Computed values

## MgMnGa4Se8 (P-4), (100) surface, ending in Se over half a plane of Se and MgGa2, from the bulk band edges
r2SCAN+rVV10 results
electron affinity: 4.50 eV

## monoclinic Be2Ge2AsP3(100) slab (C2), top layer a half layer of AsP, then BeGe, from the bulk band edges
DFT-HSE06 results
electron affinity: 4.30 eV